DFT results

Q: What does r2SCAN+U+rVV10 give for rhombohedral Li2MoBr6 [#148]?
A: The Mo quadrupolar coupling magnitude is 7.67 MHz, the highest nuclear quadrupole resonance frequency of molybdenum is 2.30 MHz, the EFG tensor eigenvalue Vzz for Br is 23.9 ×10²¹ V/m², the η of the EFG at Br is 0.33, the Br quadrupolar coupling magnitude is 179 MHz and the highest nuclear quadrupole resonance frequency of bromine is 91.0 MHz.

Q: What does r2SCAN+rVV10 give for monoclinic K5AgI6 [#12]?
A: The mean Bader charge on potassium atoms is 0.82 e, the mean Bader charge on silver atoms is 0.45 e and the mean Bader charge on iodine atoms is -0.76 e.

Task: estimate the r2SCAN result for Ca3Cu2Zn2P4 [P-3m1].
Answer: energy above hull (E_hull) 0.0 meV/atom, cohesive energy 3.71 eV per atom and density 4.07 g/cm^3

Task: estimate the r2SCAN result for monoclinic NiAu3Sn6 [#14].
Answer: enthalpy of formation -0.07 eV per atom

Q: What does r2SCAN+rVV10 give for triclinic MoNF3 [#2]?
A: The elastic constant C44 is 20.1 GPa, the elastic constant C55 is 15.2 GPa, the elastic constant C66 is 10.3 GPa, the elastic constant C14 is -0.7 GPa, the elastic constant C15 is -11.2 GPa and the elastic constant C16 is 0.5 GPa.

Q: What does r2SCAN+rVV10 give for monoclinic C13H13NO2S [#4]?
A: The shortest H–O bond length is 1.01 Å, the shortest C–H bond length is 1.08 Å, the shortest C–N bond length is 1.28 Å, the shortest C–O bond length is 1.34 Å, the C–C nearest-neighbor distance is 1.37 Å and the shortest C–S bond length is 1.71 Å.

Task: estimate the r2SCAN result for triclinic PbTh(PO4)2 [#2].
Answer: energy above hull (E_hull) 0.0 meV/atom, cohesive energy 6.00 eV per atom, density 6.81 g/cm^3 and ΔHf (incl. SOC) -2.777 eV per atom

Task: estimate the r2SCAN result for Dy2FeGa8 [P4/mmm].
Answer: enthalpy of formation -0.45 eV per atom

Q: What does r2SCAN give for SrNiGe2 [R-3m]?
A: The Ni quadrupolar coupling magnitude is 4.43 MHz, the highest nuclear quadrupole resonance frequency of nickel is 2.21 MHz, the EFG tensor eigenvalue Vzz for Ge is 0.61 ×10²¹ V/m², the η of the EFG at Ge is 0.00, the Ge quadrupolar coupling magnitude is 2.88 MHz and the highest nuclear quadrupole resonance frequency of germanium is 0.480 MHz.

Task: estimate the r2SCAN+rVV10 result for Sr3La3MgTe8 [R-3m] (remark: metallic, and in good metals electrons carry most of the heat).
Answer: bulk modulus divided by modulus of rigidity 1.87, longitudinal sound velocity vL 3.66 km s⁻¹, speed of sound (transverse waves) 2.05 km s⁻¹, average sound speed v_avg 2.28 km s⁻¹, ΘD 204 K and minimum lattice thermal conductivity κ_min 0.39 W m⁻¹ K⁻¹

Task: estimate the r2SCAN result for monoclinic Y3Mg2In4 [#12] (remark: metallic, and in good metals electrons carry most of the heat).
Answer: bulk modulus divided by modulus of rigidity 1.44, longitudinal sound velocity vL 4.49 km s⁻¹, speed of sound (transverse waves) 2.70 km s⁻¹, average sound speed v_avg 2.98 km s⁻¹, ΘD 303 K and minimum lattice thermal conductivity κ_min 0.64 W m⁻¹ K⁻¹

Task: estimate the r2SCAN result for hexagonal Ti3BBi [#194].
Answer: enthalpy of formation -0.40 eV per atom

Task: estimate the r2SCAN result for Mg3RhGa2 [Immm].
Answer: unscreened Drude plasma frequency ħω_p 5.76 eV, smallest principal value of unscreened ħω_p 5.13 eV, energy of the lowest plasmon mode 13.42 eV, plasmonic quality factor −ε1/ε2 at 633 nm 0.64, percentage of solar radiation absorbed by an opaque slab 35 % and visible light transmission (VLT) through a 10 nm film 36 %

Q: What does r2SCAN+U+rVV10 give for triclinic W2NI8 [#2]?
A: The computed band gap Eg is 0.00 eV.

Q: What does r2SCAN give for L12 Pt3In?
A: The Drude plasma energy ħΩ_p is 4.90 eV, the RMS Fermi velocity is 4.34 ×10⁵ m/s and the product of electrical resistivity ρ and carrier mean free path λ is 9.76 ×10⁻¹⁶ Ω m².

Q: What does r2SCAN give for orthorhombic HfTaIr [#59]?
A: The mean Bader charge on hafnium atoms is 1.64 e, the mean Bader charge on tantalum atoms is 0.51 e and the mean Bader charge on iridium atoms is -2.14 e.